HSE06 ΔSCF on r2SCAN+rVV10 geometries run on OH-terminated α-cristobalite SiO2(101) bearing 4.9 single Si–OH groups per square nanometer, F atom (in F4P; bonded to P; F-P 1.55 Å; one of 2 alike) of reacted PF5 (split into F4HOP (with OH from the slab, with no bond to the surface) and F (on Si)), surface coverage 0.61 nm⁻² (remark: its lab check passed, but had no case like this; other products may be lower) finished: F 1s binding energy (referenced to the vacuum level of the adsorbate-free surface, calibrated to one measured line) = 693.66 eV
HSE06 ΔSCF on r2SCAN+rVV10 geometries run on amorphous Al2O3 with a surface OH density of 7.2 nm⁻², F atom (bonded to Al of the surface) of reacted XeF2 (split into Xe (with no bond to the surface) and 2 × F (on Al)), surface coverage 0.90 nm⁻² (remark: its lab check passed, but had no case like this; one small patch, and a learned potential made the glass; the surface is metastable, as it has a lower form; other products may be lower) finished: F 1s binding energy (referenced to the vacuum level of the adsorbate-free surface, calibrated to one measured line) = 689.79 eV
HSE06 ΔSCF on r2SCAN+rVV10 geometries run on surface-fluorinated (-111)-oriented monoclinic HfO2 (fluorine areal density 18.3 nm⁻²), surface F atom (bonded to 2 Hf; 1.1 Å below the adsorbate-free surface's top heavy atom; one of 2 alike) beside intact adsorbed SiMe3Cl, surface coverage 0.76 nm⁻² (remark: its lab check passed, but had no case like this; the surface is metastable, as it has a lower form; a bond of the surface opens) finished: F 1s binding energy (referenced to the vacuum level of the adsorbate-free surface, calibrated to one measured line) = 692.93 eV
PBEsol ΔSCF on r2SCAN+rVV10 geometries run on H/Si(110) (1 ML, one H on each top Si), F atom (in CHF2; bonded to C; one of 2 alike) of reacted CF2 (turned into CHF2 (with H from the slab, on Si)), surface coverage 0.80 nm⁻² (remark: other products may be lower) finished: F 1s binding energy (referenced to the vacuum level of the adsorbate-free surface, calibrated to one measured line) = 691.16 eV
r2SCAN ΔSCF on r2SCAN+rVV10 geometries run on bare Mo(110), F atom (bonded to 3 Mo of the surface) of adsorbed atomic F, coverage 0.89 per nm² (remark: its lab check passed, but had no case like this) finished: F 1s binding energy (referenced to the Fermi level, calibrated to one measured line) = 684.64 eV
r2SCAN ΔSCF on r2SCAN+rVV10 geometries run on NH2- and NH-covered beta-phase Si3N4(0001) (6.0 and 6.0 per nm², respectively), F atom (bonded to Si; F-Si 1.59 Å; one of 2 alike) of intact adsorbed SiF4, surface coverage 0.67 nm⁻² (remark: its lab check passed, but had no case like this) finished: F 1s binding energy (referenced to the vacuum level of the adsorbate-free surface, calibrated to one measured line) = 690.47 eV